{"compound": "beta-silicon nitride", "system": "vanadium on the Si site, charge 0, spin 1/2, about Cs symmetry, nucleus: Si with 4 N at 1.72 to 1.73 Å, 3.08 Å from the atom with the most spin", "method": "HSE06", "remark": "the isotropic part lacks core polarization", "isotropic ²⁹Si hyperfine coupling a [MHz]": -15.1, "axial ²⁹Si hyperfine coupling b (A∥ = a + 2b) [MHz]": -1.39}
{"compound": "zinc-blende SiGe", "system": "Co at an interstitial site (Coᵢ), an ordered alloy, charge 0, spin 3/2, about Td symmetry, nucleus: Si with 4 Ge at 2.41 to 2.44 Å and 1 Co at 2.44 Å, 2.44 Å from the atom with the most spin, mean of 4 alike", "method": "PBEsol on HSE06 geometries", "remark": "not a gapped ground state in this method; the isotropic part lacks core polarization", "isotropic ²⁹Si hyperfine coupling a [MHz]": -7.73, "axial ²⁹Si hyperfine coupling b (A∥ = a + 2b) [MHz]": 0.95}
{"compound": "zinc-blende InP", "space_group": "F-43m", "system": "Si on In's site next to a vacancy of In, charge -1, spin 1/2, about C1 symmetry, nucleus: Si with 4 P at 2.24 to 2.33 Å, part of the defect, 4.98 Å from the atom with the most spin", "method": "r²SCAN on HSE06 geometries", "remark": "the isotropic part lacks core polarization", "isotropic ²⁹Si hyperfine coupling a [MHz]": 0.83, "axial ²⁹Si hyperfine coupling b (A∥ = a + 2b) [MHz]": -0.11}
{"compound": "4H-SiC", "space_group": "P63mc", "system": "Mg on Si's site next to interstitial O, 4H polytype, charge +1, spin 1/2, on the quasi-cubic site of Si, about C1 symmetry, nucleus: Si with 4 C at 1.86 to 1.90 Å, 1.87 Å from the atom with the most spin", "method": "HSE06", "remark": "the isotropic part lacks core polarization", "isotropic ²⁹Si hyperfine coupling a [MHz]": 28.6, "axial ²⁹Si hyperfine coupling b (A∥ = a + 2b) [MHz]": 0.64}
{"compound": "hexagonal lanthana", "space_group": "P-3m1, #164", "system": "vacancy-Si pair (V_O–Si_La), charge +2, spin 1/2, on the O site with 6 La at a mean 2.73 Å, about Cs symmetry, nucleus: Si with 4 O at 1.65 to 1.68 Å, part of the defect, 6.0 Å from the atom with the most spin", "method": "r²SCAN on HSE06 geometries", "remark": "the isotropic part lacks core polarization", "isotropic ²⁹Si hyperfine coupling a [MHz]": 1.05, "axial ²⁹Si hyperfine coupling b (A∥ = a + 2b) [MHz]": -0.23}
{"compound": "c-silicon", "system": "Se-S pair (Se_Si–S_Si), charge +1, spin 1/2, about C3v symmetry, nucleus: Si with 1 S at 2.29 Å and 3 Si at 2.33 to 2.36 Å, with the most spin, mean of 3 alike", "method": "DD-PBE0 on HSE06 geometries", "remark": "probably depends on the cell's size; sensitive to the k-mesh; the isotropic part lacks core polarization", "isotropic ²⁹Si hyperfine coupling a [MHz]": -15.4, "axial ²⁹Si hyperfine coupling b (A∥ = a + 2b) [MHz]": -5.54}
{"compound": "alpha-quartz silica", "system": "Tc on the Si site (Tc_Si), charge 0, spin 1/2, about C2 symmetry, nucleus: Si with 4 O at 1.60 to 1.62 Å, 3.16 Å from the atom with the most spin, mean of 2 alike", "method": "DD-PBE0 on HSE06 geometries", "remark": "the ground state is unsure; the isotropic part lacks core polarization", "isotropic ²⁹Si hyperfine coupling a [MHz]": -0.21, "axial ²⁹Si hyperfine coupling b (A∥ = a + 2b) [MHz]": -0.67}
{"compound": "w-aluminum nitride", "system": "Si-C pair (Si_Al–C_N), charge +1, spin 1/2, about Cs symmetry, nucleus: Si with 3 N at 1.78 Å and 1 C at 1.82 Å, part of the defect, 1.82 Å from the atom with the most spin", "method": "DD-PBE0 on HSE06 geometries", "remark": "the isotropic part lacks core polarization", "isotropic ²⁹Si hyperfine coupling a [MHz]": 28.3, "axial ²⁹Si hyperfine coupling b (A∥ = a + 2b) [MHz]": -0.31}
{"compound": "orthorhombic disilicon dinitride oxide", "space_group": "Cmc2₁, #36", "system": "O-B pair (O_N–B_Si), charge -1, spin 1/2, about C1 symmetry, nucleus: Si with 1 O at 1.61 Å and 3 N at 1.73 to 1.74 Å, 2.74 Å from the atom with the most spin", "method": "r²SCAN on HSE06 geometries", "remark": "this charge is never the stable one; the isotropic part lacks core polarization", "isotropic ²⁹Si hyperfine coupling a [MHz]": -19.9, "axial ²⁹Si hyperfine coupling b (A∥ = a + 2b) [MHz]": -0.84}
{"compound": "zircon (ZrSiO₄)", "system": "H-La pair (Hᵢ–La_Zr), charge +1, spin 1/2, about C1 symmetry, nucleus: Si with 4 O at 1.61 to 1.67 Å, 2.99 Å from the atom with the most spin", "method": "r²SCAN on HSE06 geometries", "remark": "this charge is never the stable one; the isotropic part lacks core polarization", "isotropic ²⁹Si hyperfine coupling a [MHz]": 14.1, "axial ²⁹Si hyperfine coupling b (A∥ = a + 2b) [MHz]": -0.47}
{"compound": "tetragonal hafnium silicate", "space_group": "I4₁/amd, #141", "system": "Si-P pair (Si_Hf–P_Si), charge 0, spin 1/2, about C1 symmetry, nucleus: Si with 3 O at 1.75 to 1.78 Å, part of the defect and with the most spin", "method": "HSE06", "remark": "the isotropic part lacks core polarization", "isotropic ²⁹Si hyperfine coupling a [MHz]": -2647, "axial ²⁹Si hyperfine coupling b (A∥ = a + 2b) [MHz]": -46.6}
{"compound": "monoclinic hafnia", "system": "N-Si pair (Nᵢ–Si_Hf), charge +2, spin 1/2, about C1 symmetry, nucleus: Si with 4 O at 1.64 to 1.85 Å and 1 N at 1.78 Å, part of the defect, 1.78 Å from the atom with the most spin", "method": "PBEsol on HSE06 geometries", "remark": "the isotropic part lacks core polarization", "isotropic ²⁹Si hyperfine coupling a [MHz]": 17.9, "axial ²⁹Si hyperfine coupling b (A∥ = a + 2b) [MHz]": -0.83}
{"compound": "bixbyite yttria", "system": "Si-Si pair (Si_Y–Si_Y), charge +1, spin 1/2, on the Y site with 6 O at a mean 2.28 Å and the Y site with 6 O at a mean 2.28 Å, about C1 symmetry, nucleus: Si with 4 O at 1.66 to 1.69 Å, part of the defect, 3.78 Å from the atom with the most spin", "method": "DD-PBE0 on HSE06 geometries", "remark": "this charge is never the stable one; the isotropic part lacks core polarization", "isotropic ²⁹Si hyperfine coupling a [MHz]": -22.8, "axial ²⁹Si hyperfine coupling b (A∥ = a + 2b) [MHz]": -0.77}